Calculated properties

According to r2SCAN, Mg3SrBa8Si6O24 [P31m, trigonal] (spin-paired calculation) has a heat of formation of -3.2 eV/atom.
According to r2SCAN+rVV10, MgSrCl4 [I4_1/a, tetragonal] has a heat of formation of -2.5 eV/atom.